DFT results

PBE run on PdRuFe4 (Cmme), biaxially strained by -1.2% in the (001) plane finished: net magnetic moment μ = 1.88 μ_B/atom